At the DFT (r2SCAN) level, c-BN (001) covered by ScRe$_2$ shows a γ$_{int}$ of 3.88 J/m^2.
At the DFT (r2SCAN) level, the largely disordered Lu–a-ZrO$_2$ interface, interfacial oxygen 7 nm⁻² (remark: a learned potential made the glass; this method failed its lab check) shows an effective metal work function of 3.551 eV.